Computed values

When a Hf atom (in C6H16HfN2; bonded to 2 N, and to 3 O of the surface) of the adsorbed product of the step O-H* + O-Hf(NEtMe)3* → (O)2Hf(NEtMe)2* + HNEtMe (earlier: Hf(NEtMe)4 binds at O-H and loses NEtMe as HNEtMe) on amorphous HfO2 with 6.7 OH per nm² (coverage 0.84 per nm²) is calculated with PBEsol ΔSCF on r2SCAN+rVV10 geometries (remark: its lab check passed, but had no case like this; one small patch, and a learned potential made the glass; its calibration, in a metal, may not carry over; the product may have lower forms; less sure for a transition metal in a compound), the Hf 4f7/2 core-level binding energy (CLBE, from the surface's pre-adsorption vacuum level, aligned to one measured peak) is 19.83 eV.